Cu2Sb-type MnAlGe (P4/nmm)
functional: DFT-r2SCAN
spectral width of the hyperbolic region: 0.00 eV
CIELAB chroma C*ab: 1
L* colour parameter: 74.3
colour coordinate a*: -1
colour coordinate b*: 1
minimum plasma energy over polarizations: 3.60 eV

HfTiN2 (P63/mmc)
functional: DFT-r2SCAN
modulus of elasticity in shear: 188 GPa
Young's modulus E: 456 GPa